Computed values

| Compound | Space group | Case | Theory | Result |
|---|---|---|---|---|
| Si6Ta2V | Fmmm, No. 69 | - | LAK | ΔH_f -0.26 eV per atom |
| Cu3TaAs2I2 | Cmm2 | -0.75% biaxial strain in the (010) plane | DFT-PBE | calculated band gap 0.45 eV |